Compound, Case, Method, Remark, pre-recoil Cl–Al bond distance between the kicked species and the surface [angstrom], QTAIM charge of the kicked Cl atom prior to the kick [e], "avg. Bader charge (bonded Al neighbors, pre-kick) [e]"
"rearranged amorphous Al2O3 with OH, then modified by adding 0.9 HCl per nm²", "recoil ejection of Cl from the surface, chlorine at a depth of 0.34 Å from the slab's highest atom, attached through 1 Cl–Al bond, recoiling perpendicularly outward, 0 K, 1.11 nm² cell", r2SCAN meta-GGA, a learned potential made the glass, 2.18, -0.84, 2.49